{"formula": "Ca3Y5Al4", "sg": "P4/mmm", "xc": "r2SCAN meta-GGA", "formation energy per atom [eV atom⁻¹]": -0.27}
{"formula": "CsNi3CdS2", "sg": "R-3m", "xc": "the learned potential PET-OMATPES, at its own relaxed structure and not DFT's", "volume V after geometry optimisation with a machine-learned force field [Å^3/atom]": 23.86, "E_f (MLIP energies, MLIP-relaxed geometries) [eV atom⁻¹]": -0.549, "machine-learned force field energy above the hull of competing phases at MLFF-optimised geometries [meV per atom]": 96}
{"formula": "Li2SrCd2", "sg": "I4/mmm", "xc": "r²SCAN+rVV10", "net magnetization [μ_B/atom]": 0.00}
{"formula": "AgI2", "sg": "R-3m", "xc": "r²SCAN+rVV10", "calculated Kane energy parameter of the lowest vertical band-to-band transition [eV]": 0.00}
{"formula": "Li4PCl", "sg": "I41/a", "xc": "r²SCAN+rVV10", "atomic volume [Å^3/atom]": 17.5}
{"formula": "SrSnN2", "sg": "I-42d", "xc": "DD-r²SCANH with spin-orbit coupling", "calculated electronic band gap [eV]": 2.64}
{"formula": "CsCuICl2", "sg": "I4/mcm", "xc": "r²SCAN+rVV10", "minimum principal-axis plasma energy ħω_p,min [eV]": 0.26, "total solar absorptance of a smooth, flat surface [%]": 73, "Q_LSP (−ε′/ε″) at 633 nm": 0.00, "reflectance at 633 nm [%]": 34}
{"formula": "TlBi3O4Br2", "sg": "Amm2", "xc": "r²SCAN, of the electrons alone", "refractive index (RI)": 2.356, "birefringence": 0.183}